Calculated properties

compound	system	functional	remark	result
amorphous In-Ga-Zn-O (In:Ga:Zn = 4:1:1)	In atom (neighbours O at 2.13, 2.13, 2.14 and 2.14 Å; H at 1.83 Å; nearest metal Zn at 3.16 Å; 1.83 Å from the defect) at interstitial H (charge -1; as H on metal; nearest metals In at 1.8 Å, Zn at 2.1 Å, In at 2.6 Å, Zn at 2.8 Å and In at 3.0 Å)	r2SCAN meta-GGA	such values missed their lab check, which had only other elements; a learned potential made the glass; usually not the lowest form at this charge	quadrupole coupling C_Q of ¹¹⁵In -211 MHz; field-gradient asymmetry η 0.82
clean TiN(100)	reaction WF6 → WF5* + F* at a full inhibitor layer of butanethiol (bound by BuSH → C4H9S* + ½ H2; 5.6 per nm²), A = 1.78 nm², P = 10 Pa	transition-state theory on r2SCAN+rVV10	not checked against measurements; an unconfirmed saddle; other bonds change too; the inhibitors move aside, over an unknown barrier; the reference layer relaxed to a lower form; with estimated vibrations	log10 of the reverse rate constant in s⁻¹ (400 °C) 1.0